orthorhombic palladium monosilicide, under biaxial strain of -2.4% in the (100) plane; PET-OMat-S (machine-learned potential); strain energy: 10.91 meV/atom; average of the two in-plane principal stresses (tension taken as positive): -4.897 GPa
AgAl4Mg [No. 12], +2.4% (001) biaxial strain, out-of-plane dimension fixed; PET-OMat-S (machine-learned potential); strain energy: 8.240 meV/atom; average of the two in-plane principal stresses (tension taken as positive): 2.949 GPa
tin carbide [No. 136], uniaxial [001] strain of +0.5%; r²SCAN; strain energy: 0.331 meV/atom; uniaxial stress (+ tensile, − compressive): 1.255 GPa
Ga2BAs3 [I-4m2], +3% biaxial strain in the (001) plane, other dimensions held; GGA-PBEsol; strain energy: 18.79 meV/atom; average of the two in-plane principal stresses (tension taken as positive): 5.109 GPa
magnesium boron nitride [No. 123], under biaxial strain of -1.6% in the (001) plane; r²SCAN; strain energy: 5.624 meV/atom; average of the two in-plane principal stresses (tension taken as positive): -5.221 GPa
hafnium disulfide [No. 166], uniaxial [0001] strain of +1%; SevenNet-l3i5+D3(BJ) (machine-learned potential); strain energy: 0.329 meV/atom; uniaxial stress (+ tensile, − compressive): 0.470 GPa
ordered BeS0.5Se0.5 [No. 115], +2% (100) biaxial strain, out-of-plane dimension fixed; vdW-DF3-opt2; strain energy: 7.499 meV/atom; average of the two in-plane principal stresses (tension taken as positive): 4.000 GPa
GeRu2SiY [No. 107], under biaxial strain of +3% in the (001) plane; HSE; strain energy: 29.39 meV/atom; average of the two in-plane principal stresses (tension taken as positive): 9.072 GPa
Br2ClInMg [No. 123], uniaxial [110] strain of +1%; SevenNet-0 (machine-learned potential); strain energy: 0.248 meV/atom; uniaxial stress (+ tensile, − compressive): 0.278 GPa
CaO4Rb2Th [No. 10], +3.6% (010) biaxial strain, out-of-plane dimension fixed; r²SCAN+D4+SOC; strain energy: 22.35 meV/atom; average of the two in-plane principal stresses (tension taken as positive): 4.986 GPa
BIn2P3 [No. 119], uniaxial [001] strain of -3%; TPSS; strain energy: 6.056 meV/atom; uniaxial stress (+ tensile, − compressive): -2.922 GPa
AlBGaP3 [No. 156], under biaxial strain of -0.75% in the (0001) plane; GGA-PBEsol; strain energy: 1.277 meV/atom; average of the two in-plane principal stresses (tension taken as positive): -1.571 GPa
In2AlP2As [P3m1], -4.5% biaxial strain in the (0001) plane, other dimensions held; PET-MAD-S 1.6 (machine-learned potential); strain energy: 54.92 meV/atom; average of the two in-plane principal stresses (tension taken as positive): -8.745 GPa
InLaTe2 [No. 160], uniaxial [11-20] strain of +2%; vdW-DF; strain energy: 1.590 meV/atom; uniaxial stress (+ tensile, − compressive): 0.601 GPa
AgTi2 [No. 139], uniaxial strain ∥ [100]: +2%, transverse dimensions constant; MACE-MPA-0 (machine-learned potential); strain energy: 4.301 meV/atom; uniaxial stress (+ tensile, − compressive): 3.879 GPa
ordered ZnS0.25Se0.75 [No. 121], uniaxial [001] strain of -1%; PET-MAD-S 1.6+D3(BJ) (machine-learned potential); strain energy: 0.358 meV/atom; uniaxial stress (+ tensile, − compressive): -0.524 GPa
germanium dioxide [No. 46], uniaxial [100] strain of +1%; r²SCAN+SOC; strain energy: 0.298 meV/atom; uniaxial stress (+ tensile, − compressive): 0.512 GPa
Li2NbO6Ta [No. 38], +1% (001) biaxial strain, out-of-plane dimension fixed; GGA-PBEsol; strain energy: 1.751 meV/atom; average of the two in-plane principal stresses (tension taken as positive): 1.973 GPa
rock-salt MgSe [Fm-3m], +2.4% uniaxial strain along [001]; r²SCAN; strain energy: 3.549 meV/atom; uniaxial stress (+ tensile, − compressive): 2.278 GPa
LiNbO2 [P63/mmc], -3% uniaxial strain along [11-20], other dimensions held; MS0; strain energy: 13.63 meV/atom; uniaxial stress (+ tensile, − compressive): -14.97 GPa
CdGaSSb [No. 160], under biaxial strain of -2.4% in the (11-20) plane; PET-MAD-S 1.6 (machine-learned potential); strain energy: 9.921 meV/atom; average of the two in-plane principal stresses (tension taken as positive): -2.516 GPa
BrF4I3Rb4 [No. 38], uniaxial [001] strain of +1.5%; MACE-MPA-0+D3(BJ) (machine-learned potential); strain energy: 1.057 meV/atom; uniaxial stress (+ tensile, − compressive): 0.614 GPa
As3In6NP2 [No. 156], under biaxial strain of +1% in the (0001) plane; r²SCAN+D3(BJ)-ATM; strain energy: 2.079 meV/atom; average of the two in-plane principal stresses (tension taken as positive): 1.312 GPa
H4La4S2SeTe [No. 12], under biaxial strain of +2.4% in the (001) plane; PET-MAD-S 1.6 (machine-learned potential); strain energy: 9.914 meV/atom; average of the two in-plane principal stresses (tension taken as positive): 3.165 GPa